First-principles data

## ZrN (Fm3̄m, cubic), at the lattice parameters of NbN
DFT-PBE results
remark: without LO-TO splitting
highest-frequency Γ mode without LO–TO splitting: 592 cm⁻¹